Computed values

compound & system & functional & remark & reacting H–Cl bond distance at the saddle point [angstrom] & reacting Mo–O bond distance at the saddle point [angstrom] & reacting O–H bond distance at the saddle point [angstrom] & reacting Mo–Cl bond distance at the saddle point [angstrom] \\
\hline
amorphous SiO2 with 4.1 OH/nm² & reaction O-H* + MoO2Cl2 → O-MoO2Cl* + HCl at a full inhibitor layer of CF3COOH (bound by CF3COOH + OH* → C2O2F3* + H2O; 3.4 per nm²), 1.45 nm² supercell & r2SCAN+rVV10 & one patch of a glass that a learned potential made; the slab has a lower form & 1.42 & 2.14 & 1.40 & 2.73 \\
amorphous Al2O3 with 7.2 OH/nm² & reaction O-H* + MoCl5 → O-MoCl4* + HCl at a full inhibitor layer of butylsilane (bound by SiH3(nBu) + H* → SiC4H11* + H2; 2.7 per nm²), less one molecule per cell,, 1.11 nm² supercell & r2SCAN+rVV10 & one patch of a glass that a learned potential made; the slab has a lower form & 1.47 & 1.91 & 1.32 & 2.68 \\